Compound  Space group  System  Functional  Remark  Result
InP  -  carbon atom occupying an indium lattice site, neutral, off-center C, 1 unpaired electron  HSE06 (partly with r2SCAN force constants) + T-matrix  not checked against measurements; leaves out scattering by the defect's spin or reorientation  phonon-scattering resonance frequency f_res 3.1 THz
slab model of the orthorhombic Pca21 Hf0.5Zr0.5O2 (111) surface (free-standing, 5 cation layers)  -  polar c axis, layer-by-layer Hf/Zr ordering, 4 adsorbed H2O per face per 45 Å² surface unit cell  r2SCAN+rVV10  not checked against measurements  avg. OH–cation bond length (CN 2, negative polar face) 2.14 angstrom; Bader charge averaged over OH species bonded to 2 cations at the surface with negative bound charge -0.69 e; mean Bader charge of H2O bound to no cations (at the polarization's negative face) 0.00 e; average length of the bond from H2O to its 1 coordinating metal ion at the negative polar termination 2.30 angstrom; ⟨q_Bader⟩ for H2O coordinated by 1 cation on the negative polar face 0.02 e
4H-SiC  -  pair made of a boron atom occupying a silicon lattice site and the hydrogen interstitial, 4H polytype, charge -1, spin 1/2, on the hexagonal site of Si, about C3v symmetry, nucleus: C with 1 H at 1.09 Å and 3 Si at 1.85 Å, 2.8 Å from the atom with the most spin  hybrid DFT (HSE06)  -  smallest-magnitude principal component of the carbon-13 HFC tensor 26.1 MHz; middle principal component of the carbon-13 HFC tensor (ordered by magnitude) 26.1 MHz; principal ¹³C hyperfine coupling constant of largest magnitude 36.1 MHz; core polarisation term of the ¹³C isotropic HFCC -3.12 MHz
C  Fd-3m, No. 227  pair made of substitutional arsenic and substitutional magnesium, lowest-energy structure taken separately for each charge  DD-r2SCAN  -  transition level ε(0/−) measured from the VBM 3.42 eV; pressure dependence of the (0/-1) level above E_V, d(E_T − E_V)/dP 8 meV/GPa; linear pressure coefficient of E_CBM − ε(0/-1) -3 meV/GPa